1. Hf4NiBi2 (I4/mcm, no. 140): r2SCAN, for the best-conducting or the mean polarisation (remark: above a zero of ε1 at 0.34 eV that is too damped to count) ħω_p of the lowest plasmon (most conductive polarisation or polarisation average) 16.77 eV
2. La5Ge3 (P63/mcm, no. 193): r2SCAN, for the best-conducting or the mean polarisation (remark: above a zero of ε1 at 0.31 eV that is too damped to count) ħω_p of the lowest plasmon (most conductive polarisation or polarisation average) 8.96 eV
3. 1T-TaTe2 (P-3m1, no. 164): r2SCAN, for the best-conducting or the mean polarisation (remark: above a zero of ε1 at 2.10 eV that is too damped to count) ħω_p of the lowest plasmon (most conductive polarisation or polarisation average) 18.65 eV
4. Nb4CrSi3 (I4/mcm, no. 140): r2SCAN, for the best-conducting or the mean polarisation (remark: above a zero of ε1 at 0.31 eV that is too damped to count) ħω_p of the lowest plasmon (most conductive polarisation or polarisation average) 20.23 eV
5. kagome Fe3Sn2 (R-3m, no. 166): r2SCAN, for the best-conducting or the mean polarisation (remark: above a zero of ε1 at 3.04 eV that is too damped to count) ħω_p of the lowest plasmon (most conductive polarisation or polarisation average) 15.73 eV
6. Zr6CN2 (P-31m, no. 162): r2SCAN, for the best-conducting or the mean polarisation (remark: above a zero of ε1 at 0.61 eV that is too damped to count) ħω_p of the lowest plasmon (most conductive polarisation or polarisation average) 16.17 eV
7. YCBr (C2/m, no. 12): r2SCAN, for the best-conducting or the mean polarisation ħω_p of the lowest plasmon (most conductive polarisation or polarisation average) 2.47 eV
8. Pd2InAl (P4/mmm, no. 123): r2SCAN, for the best-conducting or the mean polarisation (remark: above a zero of ε1 at 2.20 eV that is too damped to count) ħω_p of the lowest plasmon (most conductive polarisation or polarisation average) 14.54 eV
9. HfZr4C4 (I4/m, no. 87): r2SCAN, for the best-conducting or the mean polarisation (remark: above a zero of ε1 at 0.91 eV that is too damped to count) ħω_p of the lowest plasmon (most conductive polarisation or polarisation average) 19.61 eV
10. Co2TiGe (F-43m, no. 216): r2SCAN, for the best-conducting or the mean polarisation (remark: above a zero of ε1 at 0.20 eV that is too damped to count) ħω_p of the lowest plasmon (most conductive polarisation or polarisation average) 18.08 eV
11. Fe3Co4Si (R-3m, no. 166): r2SCAN, for the best-conducting or the mean polarisation (remark: above a zero of ε1 at 1.28 eV that is too damped to count) ħω_p of the lowest plasmon (most conductive polarisation or polarisation average) 18.49 eV
12. Sr2Rh12Sn7 (P-6, no. 174): r2SCAN, for the best-conducting or the mean polarisation (remark: above a zero of ε1 at 0.60 eV that is too damped to count) ħω_p of the lowest plasmon (most conductive polarisation or polarisation average) 13.49 eV
13. LuMoSi (Pnma, no. 62): r2SCAN, for the best-conducting or the mean polarisation (remark: above a zero of ε1 at 0.60 eV that is too damped to count) ħω_p of the lowest plasmon (most conductive polarisation or polarisation average) 18.00 eV
14. LaCoGe (P4/nmm, no. 129): r2SCAN, for the best-conducting or the mean polarisation (remark: above a zero of ε1 at 0.50 eV that is too damped to count) ħω_p of the lowest plasmon (most conductive polarisation or polarisation average) 14.36 eV
15. TaNb2Au (Cmmm): r2SCAN, for the best-conducting or the mean polarisation (remark: above a zero of ε1 at 3.10 eV that is too damped to count) ħω_p of the lowest plasmon (most conductive polarisation or polarisation average) 15.60 eV
16. CaYSi2 (Pmmn, no. 59): r2SCAN, for the best-conducting or the mean polarisation (remark: above a zero of ε1 at 1.45 eV that is too damped to count) ħω_p of the lowest plasmon (most conductive polarisation or polarisation average) 14.07 eV
17. Ti3MoNi (Cmcm): r2SCAN, for the best-conducting or the mean polarisation (remark: above a zero of ε1 at 0.96 eV that is too damped to count) ħω_p of the lowest plasmon (most conductive polarisation or polarisation average) 10.38 eV
18. Ti5Si3N (P63/mcm, no. 193): r2SCAN, for the best-conducting or the mean polarisation (remark: above a zero of ε1 at 0.59 eV that is too damped to count) ħω_p of the lowest plasmon (most conductive polarisation or polarisation average) 17.11 eV
19. HfRhSn (P-62c): r2SCAN, for the best-conducting or the mean polarisation (remark: above a zero of ε1 at 0.35 eV that is too damped to count) ħω_p of the lowest plasmon (most conductive polarisation or polarisation average) 16.52 eV
20. Co3Ni (Pm-3m, no. 221): r2SCAN, for the best-conducting or the mean polarisation (remark: above a zero of ε1 at 6.42 eV that is too damped to count) ħω_p of the lowest plasmon (most conductive polarisation or polarisation average) 11.94 eV
21. SrPt2 (Fd-3m, no. 227): r2SCAN, for the best-conducting or the mean polarisation (remark: above a zero of ε1 at 1.13 eV that is too damped to count) ħω_p of the lowest plasmon (most conductive polarisation or polarisation average) 11.94 eV
22. L21 Co2HfSn: r2SCAN, for the best-conducting or the mean polarisation (remark: above a zero of ε1 at 0.69 eV that is too damped to count) ħω_p of the lowest plasmon (most conductive polarisation or polarisation average) 17.78 eV
23. Y4Co4Ga (C2/m, no. 12): r2SCAN, for the best-conducting or the mean polarisation ħω_p of the lowest plasmon (most conductive polarisation or polarisation average) 13.59 eV
24. Pr2Cu5Al5 (Pmmm): r2SCAN, for the best-conducting or the mean polarisation (remark: above a zero of ε1 at 2.19 eV that is too damped to count) ħω_p of the lowest plasmon (most conductive polarisation or polarisation average) 14.27 eV
25. WRu3 (P63/mmc, no. 194): r2SCAN, for the best-conducting or the mean polarisation (remark: above a zero of ε1 at 1.64 eV that is too damped to count) ħω_p of the lowest plasmon (most conductive polarisation or polarisation average) 11.23 eV
26. Mo5As4 (I4/m, no. 87): r2SCAN, for the best-conducting or the mean polarisation (remark: above a zero of ε1 at 0.91 eV that is too damped to count) ħω_p of the lowest plasmon (most conductive polarisation or polarisation average) 22.71 eV
27. Y2PdSb2 (P-4m2, no. 115): r2SCAN+rVV10, for the best-conducting or the mean polarisation (remark: above a zero of ε1 at 0.60 eV that is too damped to count) ħω_p of the lowest plasmon (most conductive polarisation or polarisation average) 14.30 eV
28. KAu3Sn3 (Pmmn, no. 59): r2SCAN, for the best-conducting or the mean polarisation ħω_p of the lowest plasmon (most conductive polarisation or polarisation average) 11.27 eV
29. Fe13Ge2 (P-1, no. 2): r2SCAN, for the best-conducting or the mean polarisation (remark: above a zero of ε1 at 6.57 eV that is too damped to count) ħω_p of the lowest plasmon (most conductive polarisation or polarisation average) 16.90 eV
30. Sc4TiN5 (I4/m, no. 87): r2SCAN, for the best-conducting or the mean polarisation ħω_p of the lowest plasmon (most conductive polarisation or polarisation average) 1.46 eV
31. TlNb6Te3S5 (P-6, no. 174): r2SCAN+rVV10, for the best-conducting or the mean polarisation (remark: above a zero of ε1 at 0.65 eV that is too damped to count) ħω_p of the lowest plasmon (most conductive polarisation or polarisation average) 20.36 eV
32. Hf3GaO (Cmcm): r2SCAN, for the best-conducting or the mean polarisation (remark: above a zero of ε1 at 1.60 eV that is too damped to count) ħω_p of the lowest plasmon (most conductive polarisation or polarisation average) 18.35 eV